## amorphous InGaZnO4 of low density (4.75 g/cm³), O atom (bonded to 1 Ga and 2 Zn; 2.83 Å from the defect) at interstitial H (charge -1; as a hydroxyl; nearest metals Zn at 2.5 Å, Zn at 2.5 Å, Zn at 3.2 Å, Ga at 3.6 Å and In at 3.6 Å)
HSE06 on r2SCAN geometries results
remark: such values missed their lab check; a learned potential made the glass; metals trap two of the electrons, and in HSE06 such forms are almost never as stable as charge +1
¹⁷O C_Q: -4.72 MHz